First-principles data

A pair made of Fe at an interstitial site and a substitutional B atom in diamond cubic Si (space group Fd-3m) (net spin 4 μB at charge +1 and 3 μB at charge 0) was studied in HISS (remark: such values missed their lab check), where its emission FWHM at 0 K for electron capture in charge state +1 equals 0.13 eV.